Within HSEsol, Cu₃TaTe₃S (space group R3m, no. 160) is found to have a computed smallest valence-to-conduction band separation at the same k-point of 2.48 eV, a computed band gap with SOC of 1.62 eV, a mass per unit volume of 6.63 g/cm³ and an E_hull (compound itself excluded from the hull) of 15 meV/atom.
Within r2SCAN meta-GGA, KMgSb (space group P4/nmm) is found to have a rigidity modulus of 16 GPa and a Young's modulus of 40 GPa.
A (010) slab of Cr₂SiO₄ (space group Fddd, no. 70) was studied in r2SCAN meta-GGA, where its surface energy equals 1.0 J/m2.
Within r²SCAN with independent particles and HSE06's gap, at long wavelengths, Hg₂SiO₄ (space group Pnma, no. 62) (gap: HSE06, wavelength: 589, thickness: 500) is found to have a static refractive index in the independent-particle approximation of 1.929 and a static birefringence Δn (IPA) of 0.111. Measurements on Hg2SiO4 (phase not stated) find a refractive index of 1.95 (at 589 nm, greatest principal value).
MgNiF₆ (space group R-3, no. 148) was studied in r2SCAN meta-GGA, where its bulk elastic modulus equals 45 GPa.
Within HSE06 hybrid DFT, Th2S3-type Ti₂O₃ is found to have a HSE06 BTE lattice thermal conductivity κ_L in the best-conducting direction at room temperature of 28.05 W/mK.
AlTi₇N₈ (space group Fm-3m, no. 225) was studied in r2SCAN meta-GGA, where its rigidity modulus equals 194 GPa and its Young's modulus equals 476 GPa.
Pb₅V₃O₁₂ (space group P6₃/m, no. 176) was studied in Meep, on r²SCAN with the gap of HSE06, where its wire-grid extinction ratio (ER) at λ = 193 nm equals 36.0 dB and its wire grid polarizer transmission (193 nm) equals 21 %.
CTGS (Ca₃Ga₃TaSi₂O₁₄) (carriers: holes) was studied in HSE06 with spin-orbit coupling where it matters, averaged at 300 K, over all directions, where its average hole effective mass (HSE06) equals 7.83 m0.
Y₃AlS₆ (space group Pnnm, no. 58) was studied in r2SCAN meta-GGA, where its magnetization M equals 0.0 Bohr magnetons per atom.
Within r2SCAN meta-GGA, Sc₆O₅ (space group C2/m, no. 12) is found to have a r2SCAN plasma frequency of 3.14 eV, a 300 K resistivity of 8-nm-wide square nanowires calculated with the r²SCAN functional of 92.0 μΩ-cm, a phonon-limited electrical resistivity at 77 K from the Ziman formula of 8.08 μΩ-cm, a r2SCAN Drude scattering time τ at room temperature of 5.8 fs, a temperature coefficient of the phonon-limited resistivity at room temperature in r2SCAN of 0.406 % per K and a ρ_max/ρ_min over crystal directions in r2SCAN of 1.40.
Cu₄TiTe₄ (space group P-43m, no. 215) (temperature: 300) was studied in Boltzmann equation in the hybrid HSE06, where its direction-averaged lattice thermal conductivity κ_lat at room temperature from the HSE06 phonon BTE equals 3.37 W/mK, its lowest principal lattice thermal conductivity (LTC) at room temperature from an HSE06 phonon BTE calculation equals 3.37 W/mK, its ratio of largest to smallest principal lattice thermal conductivity at room temperature from the phonon Boltzmann equation at the HSE06 level equals 1.00, its mean relative phonon linewidth at room temperature (BTE, HSE06) equals 2.02 % and its HSE06 BTE fraction of phonon thermal conductivity arising from intermode tunneling at room temperature equals 2.71 %.
Sc10Ge3Te3 (space group P-62m) was studied in r2SCAN meta-GGA, where its magnetization M equals 0.2 Bohr magnetons per atom.
Within r2SCAN meta-GGA, the (110) surface of AuSb (space group Fm-3m) is found to have a surface energy of 0.6 J/m2.
Within r2SCAN meta-GGA, a (110) slab of ScInN₂ (space group Pmc2₁, no. 26) is found to have a surface energy of 1.5 J/m2.
Within r²SCAN, for the best-conducting or the mean polarisation, ZrCu₂Al₅ (space group I4/mmm, no. 139) (remark: above a zero of ε1 at 1.69 eV that is too damped to count) is found to have an energy ħω_pl of the lowest plasma resonance (highest-conductivity or mean polarisation) of 16.81 eV.
Pm₂S₃ (space group R-3c, no. 167) was studied in HSE06 hybrid DFT, where its a-axis lattice thermal conductivity at room temperature (BTE, HSE06) equals 3.97 W/mK, its b-axis lattice thermal conductivity at room temperature (HSE06, phonon BTE) equals 3.97 W/mK, its lattice thermal cond. κ_latt ∥ c (T = 300 K, HSE06, Boltzmann eq.) equals 4.33 W/mK, its phonon mean free path at 50% cumulative lattice thermal conductivity at room temperature (BTE, HSE06) equals 66.0 nm, its orientation-averaged phonon thermal conductivity at room temperature excluding phonon-isotope scattering (BTE with the HSE06 hybrid functional) equals 4.10 W/mK and its four-phonon scattering fraction for heat-carrying phonons at room temperature (BTE, HSE06) equals 7.3 %.
Td-MoTe₂ (non-spin-polarized) was studied in r2SCAN meta-GGA, where its mass per unit volume equals 7.04 g/cm³, its E_coh equals 3.68 eV/atom and its DOS at the Fermi level equals 0.163 per eV per atom. In experiments on MoTe2 (P63/mmc), the cohesive energy is 4.05 eV per atom (heats of formation). In experiments on MoTe2 (hexagonal, P63/mmc), the density is 7.7 g/cm³ (298 K).
Within r²SCAN+rVV10, Ba(N₃)₂ (space group P2₁/m, no. 11) is found to have a rigidity modulus of 12 GPa and a Young's modulus of 32 GPa.
Within r2SCAN meta-GGA, Y₂Mg₃Zn₃ (space group R3m, no. 160) is found to have a λ⟨ω²⟩ (r2SCAN, with any SOC correction) of 90 meV² and an ω_log (r2SCAN, with any SOC correction) of 13.7 meV.
KCrO₃F (space group P1, no. 1) was studied in r2SCAN meta-GGA, where its bulk elastic modulus equals 25 GPa.
Within HSE06 hybrid DFT, KAg₃TeSe (space group P-1, no. 2) is found to have a computed energy band gap of 0.8 eV.
AgZn₂InS₄ (space group I-42m, no. 121) was studied in Boltzmann equation in the hybrid HSE06, where its HSE06 BTE fraction of phonon thermal conductivity arising from intermode tunneling at room temperature equals 1.94 %, its ratio of largest to smallest principal lattice thermal conductivity at room temperature from the phonon Boltzmann equation at the HSE06 level equals 1.05, its lowest principal lattice thermal conductivity (LTC) at room temperature from an HSE06 phonon BTE calculation equals 4.79 W/mK, its mean relative phonon linewidth at room temperature (BTE, HSE06) equals 1.45 %, its direction-averaged lattice thermal conductivity κ_lat at room temperature from the HSE06 phonon BTE equals 4.95 W/mK and its directionally averaged HSE06 κ_L at room temperature with 20 nm grains equals 1.43 W/mK.
Within Boltzmann equation in r²SCAN+rVV10, PbB₄O₇ (space group Pmn2₁, no. 31) is found to have a proportion of κ_L due to wave-like phonon tunnelling at room temperature (Boltzmann equation, r2SCAN) of 4.00 %, a ratio of maximum to minimum directional lattice thermal conductivity at room temperature from the Boltzmann transport equation with the r2SCAN functional of 1.49, a lowest principal lattice thermal conductivity at room temperature from the phonon Boltzmann equation with r2SCAN force constants of 7.89 W/mK, an average phonon linewidth-to-frequency ratio at room temperature from the Boltzmann transport equation with r2SCAN of 0.80 % and a r²SCAN+rVV10 κ_l,avg at room temperature of 10.0 W/mK.
FeCrTeO₆ (space group P4₂nm, no. 102) (temperature: 300) was studied in Boltzmann equation in PET-OMat, on a structure that the potential relaxed and DFT didn't (remark: without scattering by spins), where its lattice thermal conductivity κ_b at room temperature from BTE calculations with an ML potential equals 20.38 W/mK and its c-axis phonon thermal conductivity κ_ph at room temperature (Boltzmann transport equation, MLFF) equals 26.64 W/mK.
Within GGA-PBEsol, the (150) surface of La2InN (space group Cmcm) is found to have a WF of 2.9 eV.
LiRhS2 (space group P-3m1) was studied in r2SCAN meta-GGA, where its volume per atom equals 16 Å³ per atom.
Within r2SCAN meta-GGA, Ca₈N₅ (space group F-43m, no. 216) (remark: the magnetic order is undecided) is found to have a largest atom-resolved magnetic moment of 0.15 Bohr magnetons and a saturation magnetisation μ_0M_s of 0.04 T.
Within HSE06 hybrid DFT, CaNb₂O₄ (space group Pbcm, no. 57) is found to have a ΔE_f of -2.8 eV/atom.
Within r2SCAN meta-GGA, the (112) surface of La2In3Sn3 (space group Pmmm) is found to have a WF of 3.7 eV.
CdSnAsP (space group I2₁2₁2₁, no. 24) was studied in harmonic phonons in HSE06 (as a correction to r²SCAN's), where its average vibrational frequency calculated with the HSE06 hybrid functional equals 172 cm^-1, its zero-point vibrational energy calculated with HSE06 equals 32.1 meV/atom, its wavenumber of the softest cell-doubling phonon with the HSE06 hybrid functional (negative when imaginary) equals 45 cm^-1, its highest phonon wavenumber from the HSE06 hybrid functional equals 340 cm^-1, its 1D u_rms (Sn, 0 K, HSE06) equals 0.0385 Å and its HSE06 mean force constant of Sn equals 177 N/m.
A (110) slab of SrAgGe₂ (space group Cmcm, no. 63) was studied in r2SCAN meta-GGA, where its WF equals 2.7 eV.